At the HSE level, PtCs2Te8Se8 [P-4b2, #117] shows a calculated direct gap E_g^dir of 1.32 eV.
According to r²SCAN, NiMgPr2O6 [R-3, #148] (remark: 4f levels left out) has a calculated direct gap E_g^dir of 1.87 eV.
At the HSE level, NaAgSb2 [P212121] shows a calculated direct gap E_g^dir of 0.86 eV, a crystal density of 5.56 g/cc and a formation energy with respect to competing phases of -18 meV/atom.
According to HSE, Nb3AlO6 [P6322, #182] has a calculated direct gap E_g^dir of 2.30 eV.
According to HSE, calcite-type AlBO3 [R-3c] has a calculated direct gap E_g^dir of 8.05 eV.
At the HSE level, GeSiTe3 [P-3, #147] shows a calculated direct gap E_g^dir of 1.64 eV.
At the HSE level, Sc(OCN)(OH)2 [Cc, #9] shows a calculated direct gap E_g^dir of 6.44 eV and a crystal density of 1.98 g/cc.
According to HSE, Al(SeO4)F [C2/c] has a calculated direct gap E_g^dir of 5.89 eV, a crystal density of 3.70 g/cc and a formation energy with respect to competing phases of -1 meV/atom.